With DFT-PBEsol, we obtain for triclinic Cd2S5SeZn4 (P1, triclinic) a mean electronic dielectric constant ε∞ of 6.439 and a n∞ (orientational average) of 2.538.
With MACE-MPA-0 (machine-learned potential), we obtain for hexagonal Ir3Ti (P6_3/mmc, hexagonal) (remark: without LO-TO splitting) an ω_max(Γ) of 199 cm-1.
With DFT-r2SCAN, we obtain for trigonal AlIn2P2Sb (P3m1, trigonal) a theoretical density of 4.532 g/cm3, a mean nearest-neighbor separation of 2.509 Å, an a-axis lattice constant of 4.243 Å, a lattice parameter c of 10.35 Å and an average distance from the Sb site to its 4 nearest neighbors of 2.677 Å.
With DFT-PBEsol, we obtain for Ag2SiSe3 (P21/c) (-1.2% uniaxial strain along [010]) (remark: without LO-TO splitting) an ω_max(Γ) of 446 cm-1.
Calculations on trigonal CdO3SnZn (P-3m1, trigonal) with HISS yield an elastic modulus C33 of 262.9 GPa, an elastic modulus C44 of 40.90 GPa, a polycrystalline Poisson's ratio ν (Hill average) of 0.399, a longitudinal wave velocity of the polycrystalline aggregate of 5.029 km/s, a polycrystalline shear wave velocity of 2.063 km/s and a Debye temperature from elastic constants of 298.0 K.
Calculations on orthorhombic Cl4SSe3Y4 (Fmm2, orthorhombic) with r2SCAN+D3(BJ) yield an atomic volume of 28.1 A^3/atom.
With DFT-r2SCAN, we obtain for rhombohedral CaHfO6Sc2 (R-3, rhombohedral) (remark: without LO-TO splitting) an ω_max(Γ) of 643 cm-1.
With GFN1-xTB (tight binding), we obtain for BeCu2Cl4 (I-42m) (at 16 GPa) (remark: doubtful: it relaxed to a cell whose proportions differ from the given one's by over 8%) a lowest ω_opt(Γ) (< 0 if imaginary) of -45.68 cm-1.
Calculations on tetragonal MgO2Zn (P-4m2, tetragonal) (under 5 GPa) with rigid-ion Morse (force field) yield an atomic volume of 11.5 A^3/atom.
With BEEF-vdW, we obtain for cubic CuGaMgRh (F-43m, cubic) a density of states within about 0.2 eV of the Fermi energy of 0.437 states/eV per atom, an average Fermi velocity of 7.365 10⁵ m/s, a directionally averaged bare plasma frequency of 7.109 eV and a ρ × λ (directional average) of 7.994 10⁻¹⁶ Ω m².
With DFT-HSE06, we obtain for ZnCd3SSe2Te (Cm) (+3% uniaxial strain along [010], other dimensions held) a calculated electronic band gap of 1.40 eV.
With rVV10, we obtain for monoclinic PdSe4Sn (C2/m, monoclinic) an atomic volume of 24.3 A^3/atom.
Calculations on orthorhombic MoV3W (Cmcm, orthorhombic) with PET-OMAD-S (machine-learned potential) yield a bulk modulus B of 210 GPa.
Calculations on cubic HfZn2Zr (Fm-3m, cubic) with DFT-PBEsol yield an atomic volume of 17.6 A^3/atom.
Calculations on monoclinic Cl5FKNa2Pd (Cm, monoclinic) with DFT-HSE06 yield a calculated electronic band gap of 0.00 eV.
With DFT-PBEsol, we obtain for Rb2InScS4 (P2/m) a GH of 26.63 GPa, a polycrystalline Young's modulus (Hill) of 67.72 GPa, a polycrystalline Poisson's ratio ν (Hill average) of 0.272, a longitudinal wave velocity of the polycrystalline aggregate of 4.650 km/s and a polycrystalline shear wave velocity of 2.603 km/s.